Calculated properties

Within DFT-r2SCAN, Sr2YF8 in P-1 is found to have a total magnetic moment per atom of 0.0 μB per atom. orthorhombic AuP in Imma was studied in DFT-r2SCAN, where its occupation n_5d per Au atom equals 9.6, its centre of gravity of the occupied Au 5d states with respect to the top of the valence band equals -3.35 eV, its occupation n_3p per P atom equals 3.5 and its centre of gravity of the occupied P 3p states with respect to the top of the valence band equals -4.16 eV. Within r²SCAN+SOC, Cs6H3ClF2 in C2/m is found to have a valence-band spin-splitting energy of 0.00 meV, a k-linear spin-splitting coefficient of the valence band of 0.00 eV Å, a SOC-induced conduction-band spin splitting of 0.00 meV and a spin-splitting parameter α of the conduction band of 0.00 eV Å. cubic Cs<sub>2</sub>KPuBr<sub>6</sub> in Fm-3m was studied in r²SCAN+rVV10, where its magnetic moment on the plutonium atom equals 4.77 Bohr magnetons. monoclinic Ta<sub>3</sub>VW in C2/m was studied in DFT-r2SCAN, where its ⟨q<sub>Bader</sub>⟩(Ta) equals 0.20 e, its ⟨q<sub>Bader</sub>⟩(V) equals 0.45 e and its ⟨q<sub>Bader</sub>⟩(W) equals -1.06 e. monoclinic AcIO<sub>5</sub> in C2/c was studied in DFT-r2SCAN, where its m<sub>h</sub> at 4° to the (100) plane normal equals 3.1 mₑ, its m<sub>h</sub>* (∥ b) equals 4.8 mₑ and its effective hole mass along a direction tilted 4° from the c axis equals 12 mₑ. Within DFT-r2SCAN, monoclinic CuLu2B4O10 in P21/c is found to have a dE_g/dP of -7.4 meV/GPa, a computed slope of E<sub>g</sub> versus the natural logarithm of volume of 1.53 eV, a computed hydrostatic deformation potential of the lowest direct gap (dE/d ln V) of 1.48 eV, a volume scaling exponent of the magnetic moment of 0.09 and a bulk modulus B of 207 GPa. Within DFT-HSE06, tetragonal Li<sub>3</sub>NiOF<sub>3</sub> in P4/mmm is found to have a largest sphere-integrated Ni moment magnitude of 1.69 Bohr magnetons. orthorhombic La<sub>3</sub>CuZn<sub>2</sub> in Cmmm was studied in DFT-r2SCAN, where its Cu-site V<sub>zz</sub> equals -1.64 ×10²¹ V/m², its Cu-site field-gradient asymmetry parameter equals 0.58, its Cu quadrupolar coupling constant C<sub>Q</sub> (absolute value) equals 8.74 MHz, its max. NQR freq. (Cu) equals 4.61 MHz, its Zn-site V<sub>zz</sub> equals 0.27 ×10²¹ V/m² and its Zn-site field-gradient asymmetry parameter equals 0.80. monoclinic Ca<sub>2</sub>Ta<sub>2</sub>VO<sub>8</sub> in C2/c was studied in r²SCAN+U, where its Pugh's ratio B/G equals 2.57, its longitudinal wave velocity equals 5.52 km/s, its transverse elastic wave velocity v<sub>t</sub> equals 2.79 km/s, its mean sound speed equals 3.13 km/s, its T<sub>D</sub> equals 404 K and its κ<sub>L</sub>,min equals 1.2 W/m-K. monoclinic Nd<sub>3</sub>Si<sub>2</sub>S<sub>8</sub>Br in C2/c was studied in DFT-HSE06 (remark: 4f levels left out), where its computed band gap E<sub>g</sub> equals 3.7 eV. Within DFT-r2SCAN, BiGaCr2S6 in P21/m is found to have a stiffness coefficient c<sub>44</sub> of 38.4 GPa, a stiffness coefficient c<sub>55</sub> of 18.5 GPa, a stiffness coefficient c<sub>66</sub> of 30.8 GPa, a stiffness coefficient c<sub>15</sub> of 2.4 GPa, a stiffness coefficient c<sub>25</sub> of -1.4 GPa and a stiffness coefficient c<sub>35</sub> of -6.4 GPa. Within DFT-r2SCAN, tetragonal BaMg<sub>2</sub>AgSi in I4mm is found to have a DOS at the Fermi level of 0.41 per eV per atom. Within DFT-r2SCAN, trigonal KRhZnH<sub>6</sub> in P312 is found to have an average Bader volume of K of 22.2 Å³, an average Bader volume of Rh of 18.1 Å³, an average Bader volume of Zn of 12.7 Å³ and an average Bader volume of H of 8.5 Å³. Pb2SeI2 in R-3m was studied in DFT-HSE06, where its computed direct gap E<sub>g</sub>^dir equals 1.86 eV, its computed electronic band gap E<sub>g</sub> with SOC included equals 1.15 eV and its computed lowest direct bandgap including spin-orbit interaction equals 1.15 eV. Within r²SCAN+rVV10, monoclinic NiCoTe<sub>4</sub> in P2/m is found to have a stiffness coefficient c<sub>46</sub> of -9.0 GPa.